Calculated properties

When TaAlB4 (P6/mmm, #191) is calculated with PBEsol, the elastic constant C33 is 435.2 GPa, the elastic constant C44 is 106.3 GPa, the Poisson's ratio (Hill average) is 0.186, the longitudinal speed of sound in a polycrystal is 7.732 km/s, the transverse speed of sound in a polycrystal is 4.803 km/s and the elastic Debye temperature is 764.2 K.
When Ti6AlSiC4 (P-6m2, #187) is calculated with vdW-DF2, the volume is 13 Å³/atom.
We ran PBEsol on SrCaZrPbO6 (R3, #146) and found that its volume is 14 Å³/atom.
We ran r2SCAN on TiIrGe (F-43m, #216) and found that its volume is 17 Å³/atom.
When ordered In0.8Al0.2Sb0.6As0.4 (Imm2, #44) is calculated with HSEsol, the mean electron mass is 0.04 m_e.
When GeSc2STe3 (R3m, #160) (-0.5% biaxial strain in the (0001) plane) is calculated with HSE06, the density of states within about 0.2 eV of the Fermi level is 0.204 states/eV per atom.
We ran revTPSS on ordered Mg2.5Cd0.5Ir2Ag (I4/mmm, #139) and found that its density of states within about 0.4 eV of the Fermi level is 0.370 states/eV per atom.
We ran r2SCAN on CsPdO6Br (P312, #149) and found that its volume is 16 Å³/atom.
We ran HSE03 on LaC (I4/mmm, #139) and found that its calculated band gap is 0.0 eV.
We ran optB88-vdW on GaGe2Sb (I-42d, #122) and found that its density of states within about 0.2 eV of the Fermi level is 0.038 states/eV per atom.
When Al6P5As (C222, #21) (+0.8% uniaxial strain along [010]) is calculated with HSE06, the calculated smallest direct gap is 2.203 eV.
When CuPS3 (P4_2/mnm, #136) (+1.2% uniaxial strain along [001]) is calculated with r2SCAN, the volume is 21 Å³/atom.
We ran LDA on AuMg3Zn2 (Amm2, #38) and found that its density of states within about 0.4 eV of the Fermi level is 0.234 states/eV per atom.
When Ba2SrMn2O8 (R-3m, #166) (+1.5% biaxial strain in the (0001) plane, other dimensions held) is calculated with HSE12, the net moment is 0.3 μB/atom.
We ran HSE06 on InAl3N2As2 (P3m1) (-0.5% biaxial strain in the (11-20) plane) and found that its calculated band gap is 0.0 eV.
We ran HSE06 on YCo2Ge2 (Fmmm, #69) and found that its calculated band gap is 0.0 eV.
When ScSbV2O8 (P2) is calculated with B3PW91, the calculated smallest direct gap is 3.984 eV.
We ran GW (G0W0@HSE06) on BSb (P4_2/mnm, #136) and found that its calculated smallest direct gap is 1.411 eV.
When Al4SiGe3P4 (Cm) is calculated with r2SCAN, the density is 3.121 g/cm³, the mean distance to the nearest neighbour is 2.375 Å, the lattice constant a is 19.43 Å, the lattice constant b is 3.902 Å, the lattice constant c is 6.751 Å and the β of the conventional cell is 96.64 °.
When SrScPt2Ga4 (Amm2, #38) is calculated with PET-OMat-S (machine-learned potential), the bulk modulus is 78 GPa.
We ran HSE06 on Sr2NbO4 (I4/mmm, #139) (remark: without LO-TO splitting) and found that its top optical phonon is 611 cm-1.
We ran r2SCAN on ordered Mg0.5Zn0.5O (Cmmm, #65) (+0.75% biaxial strain in the (001) plane) and found that its energy relative to the unstrained cell is 0.595 meV/atom and its mean in-plane stress, positive in tension is 1.095 GPa.
We ran HSE06 on AlBiO2 (C2/m, #12) and found that its calculated band gap is 0.0 eV.
When K2LiInCl6 (P-3m1, #164) is calculated with PBEsol+D3, the mean electron mass is 0.57 m_e.
When L12 Mn3Ge (Pm-3m, #221) is calculated with PET-OMat-S (machine-learned potential) (remark: without LO-TO splitting), the top optical phonon is 306 cm-1.
We ran MACE-MPA-0 (machine-learned potential) on Pr2Ti2O5S2 (I4/mmm, #139) and found that its energy of formation is -3.0 eV/atom.
We ran r2SCAN on ordered In0.5Ga0.25Al0.25As (R3m, #160) and found that its calculated band gap is 0.4 eV.
We ran OFR2 on HfTaZn2 (P4/mmm, #123) and found that its density of states within about 0.2 eV of the Fermi level is 0.595 states/eV per atom and its mean Fermi velocity is 4.419 10⁵ m/s.
We ran HSE06 on ZrTiW (Imma, #74) and found that its density of states within about 0.2 eV of the Fermi level is 1.083 states/eV per atom.
We ran r2SCAN on LaTaSi (P4/nmm, #129) (remark: doubtful) and found that its density of states within about 0.2 eV of the Fermi level is 0.585 states/eV per atom.
We ran r2SCAN on Ca3InAsO3 (P63/mmc) and found that its mean electron mass is 0.14 m_e.
We ran PBEsol on ordered InP0.8As0.2 (Imm2, #44) and found that its lowest optical phonon at the zone centre (negative if imaginary) is 48.32 cm⁻¹, its mean lattice thermal conductivity at 300 K is 33.05 W/(m K) and its mean lattice thermal conductivity at 300 K with a single isotope of each element is 33.17 W/(m K).